Crystal  Symmetry  Case  Theory  Remark  E_surf [J/m2]
W-Mo-Cr compound WMoCr  #129  (100)-oriented surface, 7.6 Å film  PBEsol  -  3.7
Ta-Mo compound Ta₂Mo  #164  (112̄0)-oriented surface, 9.1 Å film  MACE-MPA-0 (machine-learned potential)  -  2.6
ordered In₀.₅Ga₀.₅P₀.₅Sb₀.₅  #25  (100)-oriented surface, 10.5 Å film  PET-OMAD-S (machine-learned potential)  -  0.4
Zr-Pd-In compound ZrPd₅In₄  #123  (101)-oriented surface, 13.0 Å film  PBEsol  -  1.4
Cs2BiF6  Fm-3m  (111) surface, 10.7 Å film  PET-MAD-S 1.6 (machine-learned potential)  -  0.1
Nb-Rh compound Nb₄Rh  #166  (0001)-oriented surface, 13.8 Å film  PET-OMat-S (machine-learned potential)  -  2.9
Ni₆In₂C (nickel indium carbide)  #225  (111)-oriented surface, 8.6 Å film  HSE06  doubtful: it includes the strain energy of another functional's geometry  1.5
Pt-Pd compound PtPd₄  #87  (110)-oriented surface, 8.7 Å film  PBEsol  -  2.0
Co3Ni2  R-3m  (10-11) surface, 4.2 Å film  MEAM (force field)  -  2.0
IrNiSi (iridium nickel silicide)  #129  (100)-oriented surface, 12.2 Å film  PBEsol  -  2.4
ordered CdS₀.₆Te₀.₄  #44  (100)-oriented surface, 6.5 Å film  HSE06  -  0.3
W-Pt-Cu compound WPt₂Cu  #123  (110)-oriented surface, 5.9 Å film  EAM (force field)  -  2.3
Nb-Mo compound Nb₂Mo  #139  (100)-oriented surface, 8.0 Å film  SG4  -  3.2
V-Fe-Pt compound V₂FePt₃  #65  (010)-oriented surface, 17.0 Å film  r2SCAN  not the ground state; doubtful: the cells may be in different spin or electronic states, so their differences needn't come from the stated change  2.5
Au3InSb2  I4/mmm  (100) surface, 7.9 Å film  BEEF-vdW  doubtful: it includes the strain energy of another functional's geometry  0.5
HfZr3Au2  P4mm  (110) surface, 6.9 Å film  SevenNet-l3i5 (machine-learned potential)  -  1.2
Cs₂IrOCl₅  #63  (001)-oriented surface, 4.3 Å film  r2SCAN  -  0.1
InGeBr₃  #148  (101̄1)-oriented surface, 12.2 Å film  r2SCAN  doubtful: it includes the strain energy of another functional's geometry  0.1
Ba-Pd-Au compound BaPd₂Au  #166  (101̄0)-oriented surface, 8.0 Å film  r2SCAN  -  1.1
ordered Ta₀.₅Nb₀.₅W  #225  (110)-oriented surface, 9.1 Å film  r2SCAN+SOC  -  3.0
LaY₄P₅ (lanthanum yttrium phosphide)  #71  (010)-oriented surface, 11.4 Å film  PBEsol  -  0.8
Sc-Ti-In compound ScTi₃In₃  #176  (0001)-oriented surface, 9.4 Å film  r2SCAN  -  1.2
Ti2W2CN  I-4m2  (100) surface, 6.3 Å film  HSE06  doubtful: it includes the strain energy of another functional's geometry  2.3
MoRuGe  P-6m2  (11-20) surface, 10.5 Å film  HSE06  doubtful: it includes the strain energy of another functional's geometry  2.5